Calculated properties

F in place of O at the 180° domain wall on (010) in polar orthorhombic (Pca21) HfO2, with the tetragonal pattern kept and the polar layers in register, charge +1, defect at (0.25, 0.75, 0.25) of the non-polar parent's cell, 3-fold O site, one defect per 53 Å² of wall, wall moving with oxygen staying in its cation tetrahedron
functional: r2SCAN+rVV10
remark: not checked against measurements; uncorrected for its images' field, which can attract the wall
barrier to the wall stepping through the defect in the more favourable direction: 0.296 eV
barrier to the wall stepping through the defect in the less favorable direction: 0.296 eV
overall energy barrier for the domain wall to pass the defect, easier direction: 0.303 eV
Ea for domain-wall motion past the defect (overall, hard direction): 0.307 eV

Si-for-Ga substitution at the (10-10) 180° domain wall of wurtzite-structure GaN, inversion boundary IDB* with zigzag structure, defect with q = +1, periodic wall area 99 Å² per defect, wall moved without bending
functional: r2SCAN+rVV10
remark: not checked against measurements; uncorrected for its images' field, which can attract the wall
barrier to the wall stepping through the defect in the more favourable direction: 3.813 eV
barrier to the wall stepping through the defect in the less favorable direction: 3.979 eV
overall energy barrier for the domain wall to pass the defect, easier direction: 3.813 eV
Ea for domain-wall motion past the defect (overall, hard direction): 3.979 eV

Si in place of Al at the 180° domain wall on (21-30) in wurtzite AlN, an IDB* with a kink every 2½ cells, whose step moves those kinks, at -2% biaxial strain across the polar axis, charge +1, one defect per 81 Å² of wall
functional: HSE06 on r2SCAN+rVV10 geometries
remark: not checked against measurements; uncorrected for its images' field, which can attract the wall
barrier to the wall stepping through the defect in the more favourable direction: 1.835 eV
barrier to the wall stepping through the defect in the less favorable direction: 1.835 eV
overall energy barrier for the domain wall to pass the defect, easier direction: 1.835 eV
Ea for domain-wall motion past the defect (overall, hard direction): 1.868 eV

180° domain wall on (21-30) in wurtzite-type GaN containing a N vacancy, kinked IDB*, kink spacing 2½ cells, migrating by kink motion, charge state +1, one defect per 87 Å² of wall
functional: r2SCAN+rVV10
remark: not checked against measurements; uncorrected for its images' field, which can attract the wall
barrier to the wall stepping through the defect in the more favourable direction: 0.708 eV
barrier to the wall stepping through the defect in the less favorable direction: 0.709 eV
overall energy barrier for the domain wall to pass the defect, easier direction: 1.453 eV
Ea for domain-wall motion past the defect (overall, hard direction): 1.453 eV

substitutional Ca_Hf defect at the (010) 180° domain wall of Pca2_1 Hf0.5Zr0.5O2, Pbca-like wall with tetragonal mode reversed and polar layers in registry, layered cation order along c, q = -2, defect at (0, 0, 0) in the nonpolar parent cell, one defect per 53 Å² of wall, wall motion with O passing through the cation plane
functional: HSE06 on r2SCAN+rVV10 geometries
remark: not checked against measurements; uncorrected for its images' field, which can attract the wall
barrier to the wall stepping through the defect in the more favourable direction: 1.000 eV
barrier to the wall stepping through the defect in the less favorable direction: 1.036 eV
overall energy barrier for the domain wall to pass the defect, easier direction: 1.000 eV
Ea for domain-wall motion past the defect (overall, hard direction): 1.036 eV

tetragonal PbTiO3 with a lead vacancy at a 180° domain wall on the (110) plane, coherently strained on SrTiO3, defect in the -2 charge state at (0, 0, 0) of the non-polar reference cell, areal defect density on the wall 1/91 Å⁻²
functional: HSE06 on r2SCAN+rVV10 geometries
remark: not checked against measurements; uncorrected for its images' field, which can attract the wall; may not be converged with the cell's length
barrier to the wall stepping through the defect in the more favourable direction: 0.326 eV
barrier to the wall stepping through the defect in the less favorable direction: 0.326 eV
overall energy barrier for the domain wall to pass the defect, easier direction: 0.549 eV
Ea for domain-wall motion past the defect (overall, hard direction): 0.550 eV

C in place of N at the 180° domain wall on (10-10) in wurtzite AlN, the zigzag inversion boundary IDB*, at +4% biaxial strain across the polar axis, charge -1, one defect per 94 Å² of wall, wall moving held flat
functional: r2SCAN on r2SCAN+rVV10 geometries
remark: not checked against measurements; uncorrected for its images' field, which can attract the wall
barrier to the wall stepping through the defect in the more favourable direction: 1.925 eV
barrier to the wall stepping through the defect in the less favorable direction: 1.936 eV
overall energy barrier for the domain wall to pass the defect, easier direction: 2.092 eV
Ea for domain-wall motion past the defect (overall, hard direction): 2.116 eV

Hf-for-Al substitution at the (11-20) 180° domain wall of wurtzite-structure AlN, armchair IDB with a defect of charge +1 per 107 Å² of wall, coherent flat-wall migration
functional: PBEsol on r2SCAN+rVV10 geometries
remark: not checked against measurements; uncorrected for its images' field, which can attract the wall
barrier to the wall stepping through the defect in the more favourable direction: 1.626 eV
barrier to the wall stepping through the defect in the less favorable direction: 1.626 eV
overall energy barrier for the domain wall to pass the defect, easier direction: 1.921 eV
Ea for domain-wall motion past the defect (overall, hard direction): 1.921 eV

substitutional N_O defect at the (010) 180° domain wall of Pca2_1 HfO2, with the tetragonal pattern reversed and the polar layers in register, which is locally Pbca, at +1% biaxial strain across the polar axis, charge -1, defect at (0.25, 0.75, 0.25) of the non-polar parent's cell, 3-fold O site, one defect per 53 Å² of wall, wall moving with oxygen crossing the cation plane
functional: r2SCAN+rVV10
remark: not checked against measurements; uncorrected for its images' field, which can attract the wall
barrier to the wall stepping through the defect in the more favourable direction: 0.845 eV
barrier to the wall stepping through the defect in the less favorable direction: 0.900 eV
overall energy barrier for the domain wall to pass the defect, easier direction: 0.922 eV
Ea for domain-wall motion past the defect (overall, hard direction): 0.955 eV

Ga-for-Al substitution at the (10-10) 180° domain wall of wurtzite-structure AlN, inversion boundary IDB* with zigzag structure, defect with q = 0, periodic wall area 93 Å² per defect, wall moved without bending
functional: r2SCAN+rVV10
remark: not checked against measurements
barrier to the wall stepping through the defect in the more favourable direction: 3.171 eV
barrier to the wall stepping through the defect in the less favorable direction: 3.192 eV
overall energy barrier for the domain wall to pass the defect, easier direction: 3.241 eV
Ea for domain-wall motion past the defect (overall, hard direction): 3.242 eV
ΔE‡ for motion of the undefected domain wall, same area of wall: 3.109 eV

substitutional W_Zr defect at the (010) 180° domain wall of Pca2_1 ZrO2, DW type: locally Pbca with tetragonal pattern inverted and no polar-layer offset, charge: +2, defect position in nonpolar parent cell: (0, 0, 0), DW area per defect: 54 Å², DW motion: O through the cation plane
functional: r2SCAN+rVV10
remark: not checked against measurements; uncorrected for its images' field, which can attract the wall
barrier to the wall stepping through the defect in the more favourable direction: 0.818 eV
barrier to the wall stepping through the defect in the less favorable direction: 0.841 eV
overall energy barrier for the domain wall to pass the defect, easier direction: 0.919 eV
Ea for domain-wall motion past the defect (overall, hard direction): 0.920 eV

substitutional Ta_Hf defect at the (010) 180° domain wall of Pca2_1 Hf0.5Zr0.5O2, Pbca-like wall with tetragonal mode reversed and polar layers in registry, layered cation order along c, q = +1, defect at (0, 0, 0) in the nonpolar parent cell, one defect per 53 Å² of wall, wall motion with O passing through the cation plane
functional: PBEsol on r2SCAN+rVV10 geometries
remark: not checked against measurements; uncorrected for its images' field, which can attract the wall
barrier to the wall stepping through the defect in the more favourable direction: 0.826 eV
barrier to the wall stepping through the defect in the less favorable direction: 0.834 eV
overall energy barrier for the domain wall to pass the defect, easier direction: 0.861 eV
Ea for domain-wall motion past the defect (overall, hard direction): 0.862 eV

Cr in place of Al at the 180° domain wall on (10-10) in wurtzite AlN, the zigzag inversion boundary IDB*, charge 0, one defect per 93 Å² of wall, wall moving held flat
functional: LDA on r2SCAN+rVV10 geometries
remark: not checked against measurements; one structure has almost no gap
barrier to the wall stepping through the defect in the more favourable direction: 2.665 eV
barrier to the wall stepping through the defect in the less favorable direction: 2.930 eV
overall energy barrier for the domain wall to pass the defect, easier direction: 3.247 eV
Ea for domain-wall motion past the defect (overall, hard direction): 3.255 eV

substitutional Al_Hf defect at the (010) 180° domain wall of Pca2_1 HfO2, with the tetragonal pattern reversed and the polar layers in register, which is locally Pbca, charge -1, defect at (0, 0, 0) of the non-polar parent's cell, one defect per 53 Å² of wall, wall moving with oxygen staying in its cation tetrahedron
functional: r2SCAN on r2SCAN+rVV10 geometries
remark: not checked against measurements; uncorrected for its images' field, which can attract the wall
barrier to the wall stepping through the defect in the more favourable direction: 1.652 eV
barrier to the wall stepping through the defect in the less favorable direction: 1.905 eV
overall energy barrier for the domain wall to pass the defect, easier direction: 2.075 eV
Ea for domain-wall motion past the defect (overall, hard direction): 2.075 eV

Sr in place of Pb at the 180° domain wall on (100) in tetragonal PbTiO3, with a and b clamped to SrTiO3, charge 0, defect at (0, 0, 0) of the non-polar parent's cell, one defect per 65 Å² of wall, wall moving held flat
functional: PBEsol on r2SCAN+rVV10 geometries
remark: not checked against measurements
barrier to the wall stepping through the defect in the more favourable direction: 0.259 eV
barrier to the wall stepping through the defect in the less favorable direction: 0.357 eV
overall energy barrier for the domain wall to pass the defect, easier direction: 0.418 eV
Ea for domain-wall motion past the defect (overall, hard direction): 0.425 eV
ΔE‡ for motion of the undefected domain wall, same area of wall: 0.317 eV

Zr-for-Al substitution at the (21-30) 180° domain wall of wurtzite-structure AlN, kinked IDB*, kink spacing 2½ cells, migrating by kink motion, charge state +1, one defect per 82 Å² of wall
functional: HSE06 on r2SCAN+rVV10 geometries
remark: not checked against measurements; uncorrected for its images' field, which can attract the wall
barrier to the wall stepping through the defect in the more favourable direction: 0.694 eV
barrier to the wall stepping through the defect in the less favorable direction: 0.705 eV
overall energy barrier for the domain wall to pass the defect, easier direction: 1.106 eV
Ea for domain-wall motion past the defect (overall, hard direction): 1.112 eV

Sc in place of Al paired with O in place of N at the 180° domain wall on (21-30) in wurtzite AlN, an IDB* with a kink every 2½ cells, whose step moves those kinks, charge +1, defect at (0.333, 0.667, 0) and (0.333, 0.667, 0.5) of the non-polar parent's cell, one defect per 82 Å² of wall
functional: HSE06 on r2SCAN+rVV10 geometries
remark: not checked against measurements; uncorrected for its images' field, which can attract the wall
barrier to the wall stepping through the defect in the more favourable direction: 0.620 eV
barrier to the wall stepping through the defect in the less favorable direction: 0.761 eV
overall energy barrier for the domain wall to pass the defect, easier direction: 1.226 eV
Ea for domain-wall motion past the defect (overall, hard direction): 1.534 eV

substitutional Al_Hf defect at the (010) 180° domain wall of Pca2_1 Hf0.5Zr0.5O2, Pbca-like wall with tetragonal mode reversed and polar layers in registry, layered cation order along c, q = -1, defect at (0, 0, 0) in the nonpolar parent cell, one defect per 53 Å² of wall, wall motion with O passing through the cation plane
functional: r2SCAN on r2SCAN+rVV10 geometries
remark: not checked against measurements; uncorrected for its images' field, which can attract the wall
barrier to the wall stepping through the defect in the more favourable direction: 0.619 eV
barrier to the wall stepping through the defect in the less favorable direction: 0.874 eV
overall energy barrier for the domain wall to pass the defect, easier direction: 1.037 eV
Ea for domain-wall motion past the defect (overall, hard direction): 1.045 eV

proton bound to O at the 180° domain wall on (100) in tetragonal BaTiO3, coherently strained on SrTiO3, defect in the +1 charge state at (0, 0.5, 0.5) of the non-polar reference cell, areal defect density on the wall 1/65 Å⁻², flat-wall migration
functional: PBEsol on r2SCAN+rVV10 geometries
remark: not checked against measurements; uncorrected for its images' field, which can attract the wall
barrier to the wall stepping through the defect in the more favourable direction: 0.306 eV
barrier to the wall stepping through the defect in the less favorable direction: 0.321 eV
overall energy barrier for the domain wall to pass the defect, easier direction: 0.322 eV
Ea for domain-wall motion past the defect (overall, hard direction): 0.326 eV

Al in place of Zr paired with a vacancy of O at the 180° domain wall on (010) in polar orthorhombic (Pca21) ZrO2, with the tetragonal pattern reversed and the polar layers in register, which is locally Pbca, charge +1, defect at (0, 0, 0) and (0.25, -0.25, 0.25) of the non-polar parent's cell, 3-fold O site, one defect per 54 Å² of wall, wall moving with oxygen crossing the cation plane
functional: r2SCAN on r2SCAN+rVV10 geometries
remark: not checked against measurements; a lower path may be missing; uncorrected for its images' field, which can attract the wall
barrier to the wall stepping through the defect in the more favourable direction: 0.816 eV
barrier to the wall stepping through the defect in the less favorable direction: 0.915 eV
overall energy barrier for the domain wall to pass the defect, easier direction: 0.941 eV
Ea for domain-wall motion past the defect (overall, hard direction): 0.941 eV

O in place of N at the 180° domain wall on (10-10) in wurtzite GaN, the zigzag inversion boundary IDB*, charge +1, one defect per 99 Å² of wall, wall moving held flat
functional: r2SCAN on r2SCAN+rVV10 geometries
remark: not checked against measurements; the path didn't fully converge; uncorrected for its images' field, which can attract the wall
barrier to the wall stepping through the defect in the more favourable direction: 3.111 eV
barrier to the wall stepping through the defect in the less favorable direction: 3.386 eV
overall energy barrier for the domain wall to pass the defect, easier direction: 3.617 eV
Ea for domain-wall motion past the defect (overall, hard direction): 3.627 eV

vacancy on the O sublattice at the 180° ferroelectric domain wall on (010) in polar orthorhombic (Pca2₁) HfO2, tetragonal mode in phase across the wall, in-register polar layers, +1 charge state, defect position (0.25, 0.75, 0.25) in nonpolar parent cell units, O site of coordination number 3, one defect every 53 Å² of wall, non-crossing wall motion (O within its cation tetrahedron)
functional: r2SCAN+rVV10
remark: not checked against measurements; a lower form on the path isn't counted; uncorrected for its images' field, which can attract the wall
barrier to the wall stepping through the defect in the more favourable direction: 0.015 eV
barrier to the wall stepping through the defect in the less favorable direction: 0.016 eV
overall energy barrier for the domain wall to pass the defect, easier direction: 0.344 eV
Ea for domain-wall motion past the defect (overall, hard direction): 0.350 eV

Fe substituting for Ti at the 180° domain wall on (100) in tetragonal BaTiO3, coherently strained on SrTiO3, defect in the -1 charge state at (0.5, 0.5, 0.5) of the non-polar reference cell, areal defect density on the wall 1/65 Å⁻², flat-wall migration
functional: LDA on r2SCAN+rVV10 geometries
remark: not checked against measurements; uncorrected for its images' field, which can attract the wall; may not be converged with the cell's length
barrier to the wall stepping through the defect in the more favourable direction: 0.233 eV
barrier to the wall stepping through the defect in the less favorable direction: 0.234 eV
overall energy barrier for the domain wall to pass the defect, easier direction: 0.356 eV
Ea for domain-wall motion past the defect (overall, hard direction): 0.356 eV

Ta in place of Hf paired with N in place of O at the 180° domain wall on (010) in polar orthorhombic (Pca21) HfO2, sign change of the tetragonal order parameter at a locally Pbca wall, polar sheets in register, charge 0 defect at (x, y, z) = (0, 0, 0) and (0.25, -0.25, 0.25) of the nonpolar parent cell, 3-fold O site, one such defect every 53 Å² of wall, O crosses the metal plane during wall migration
functional: r2SCAN on r2SCAN+rVV10 geometries
remark: not checked against measurements
barrier to the wall stepping through the defect in the more favourable direction: 0.864 eV
barrier to the wall stepping through the defect in the less favorable direction: 0.972 eV
overall energy barrier for the domain wall to pass the defect, easier direction: 0.945 eV
Ea for domain-wall motion past the defect (overall, hard direction): 0.973 eV
ΔE‡ for motion of the undefected domain wall, same area of wall: 0.856 eV

Mg substituting for Ti with an associated O vacancy at the (100) 180° domain wall in the tetragonal phase of PbTiO3, a and b lattice-matched to SrTiO3, defect complex of charge 0 at fractional coordinates (0.5, 0.5, 0.5) and (0.5, 0.5, 0) of the nonpolar parent phase, one per 65 Å² of wall, flat-wall motion imposed
functional: LDA on r2SCAN+rVV10 geometries
remark: not checked against measurements; the defect partly reverses its neighbours; may not be converged with the cell's length
barrier to the wall stepping through the defect in the more favourable direction: 0.213 eV
barrier to the wall stepping through the defect in the less favorable direction: 0.223 eV
overall energy barrier for the domain wall to pass the defect, easier direction: 0.483 eV
Ea for domain-wall motion past the defect (overall, hard direction): 0.674 eV

Zn in place of Ga at the 180° domain wall on (10-10) in wurtzite GaN, the zigzag inversion boundary IDB*, charge -1, one defect per 99 Å² of wall, wall moving held flat
functional: LDA on r2SCAN+rVV10 geometries
remark: not checked against measurements; uncorrected for its images' field, which can attract the wall
barrier to the wall stepping through the defect in the more favourable direction: 3.420 eV
barrier to the wall stepping through the defect in the less favorable direction: 3.597 eV
overall energy barrier for the domain wall to pass the defect, easier direction: 3.579 eV
Ea for domain-wall motion past the defect (overall, hard direction): 3.597 eV

Sc in place of Al at the 180° domain wall on (11-20) in wurtzite AlN, the armchair inversion boundary, charge 0, one defect per 107 Å² of wall, wall moving held flat
functional: PBEsol on r2SCAN+rVV10 geometries
remark: not checked against measurements
barrier to the wall stepping through the defect in the more favourable direction: 1.711 eV
barrier to the wall stepping through the defect in the less favorable direction: 1.711 eV
overall energy barrier for the domain wall to pass the defect, easier direction: 1.959 eV
Ea for domain-wall motion past the defect (overall, hard direction): 1.960 eV
ΔE‡ for motion of the undefected domain wall, same area of wall: 1.873 eV

Fe-for-Al substitution at the (10-10) 180° domain wall of wurtzite-structure AlN, inversion boundary IDB* with zigzag structure, defect with q = 0, periodic wall area 93 Å² per defect, wall moved without bending
functional: PBEsol on r2SCAN+rVV10 geometries
remark: not checked against measurements
barrier to the wall stepping through the defect in the more favourable direction: 2.742 eV
barrier to the wall stepping through the defect in the less favorable direction: 2.824 eV
overall energy barrier for the domain wall to pass the defect, easier direction: 2.927 eV
Ea for domain-wall motion past the defect (overall, hard direction): 2.946 eV
ΔE‡ for motion of the undefected domain wall, same area of wall: 2.868 eV

Ta in place of Hf at the 180° domain wall on (100) in polar orthorhombic (Pca21) HfO2, with the tetragonal pattern kept and the polar layers in register, charge +1, defect at (0, 0, 0) of the non-polar parent's cell, one defect per 51 Å² of wall, wall moving with oxygen staying in its cation tetrahedron
functional: HSE06 on r2SCAN+rVV10 geometries
remark: not checked against measurements; the fixed cell favours places midway through a step; depends on the cell's width; uncorrected for its images' field, which can attract the wall
barrier to the wall stepping through the defect in the more favourable direction: 0.603 eV
barrier to the wall stepping through the defect in the less favorable direction: 0.603 eV
overall energy barrier for the domain wall to pass the defect, easier direction: 0.603 eV
Ea for domain-wall motion past the defect (overall, hard direction): 0.603 eV

substitutional H_O defect at the (010) 180° domain wall of Pca2_1 Hf0.5Zr0.5O2, wall: locally Pbca with tetragonal pattern reversed and polar layers in register, cation order: alternating planes along c, charge: +1, defect position: (0.25, 0.25, 0.25) in nonpolar parent cell, site: O (CN 4), wall area per defect: 53 Å², wall motion: O crosses cation plane
functional: LDA on r2SCAN+rVV10 geometries
remark: not checked against measurements; uncorrected for its images' field, which can attract the wall
barrier to the wall stepping through the defect in the more favourable direction: 0.912 eV
barrier to the wall stepping through the defect in the less favorable direction: 0.915 eV
overall energy barrier for the domain wall to pass the defect, easier direction: 0.928 eV
Ea for domain-wall motion past the defect (overall, hard direction): 0.933 eV

vacancy on the O sublattice at the 180° ferroelectric domain wall on (010) in polar orthorhombic (Pca2₁) ZrO2, locally Pbca wall with tetragonal-mode reversal but no polar-layer shift, moving with O going through the metal plane, one q = +2 defect per 54 Å² of wall, located at (0.25, 0.25, 0.25) in the non-polar parent cell, 4-fold O site
functional: PBEsol on r2SCAN+rVV10 geometries
remark: not checked against measurements; uncorrected for its images' field, which can attract the wall
barrier to the wall stepping through the defect in the more favourable direction: 1.026 eV
barrier to the wall stepping through the defect in the less favorable direction: 1.117 eV
overall energy barrier for the domain wall to pass the defect, easier direction: 1.194 eV
Ea for domain-wall motion past the defect (overall, hard direction): 1.194 eV

vacancy of Li at the 180° domain wall on (11-20) in R3c LiTaO3, Y domain wall, defect in charge state -1 at fractional (0.25, 0.25, 0.25) of the non-polar rhombohedral parent cell, 81 Å² of wall area per defect
functional: r2SCAN on r2SCAN+rVV10 geometries
remark: not checked against measurements; uncorrected for its images' field, which can attract the wall
barrier to the wall stepping through the defect in the more favourable direction: 0.074 eV
barrier to the wall stepping through the defect in the less favorable direction: 0.102 eV
overall energy barrier for the domain wall to pass the defect, easier direction: 0.179 eV
Ea for domain-wall motion past the defect (overall, hard direction): 0.181 eV